## WTiSSe3 [P3m1], -4.5% biaxial strain in the (0001) plane, other dimensions held
LDA results
electronic DOS in a window of about ±0.2 eV centered on the Fermi energy: 0.321 states/eV per atom

## GdAgOSe [#109]
PBEsol results
a: 5.330 Å
unit-cell parameter c: 10.69 Å
ρ: 7.878 g/cc
nearest-neighbor distance averaged over all atoms: 2.346 Å